PBEsol predicts that tin on the antimony site in a sheet of LiSbSe₂ (under +1% of biaxial strain in its plane, 12.5% Sn) has a relative change in area per atom of 0.000 %.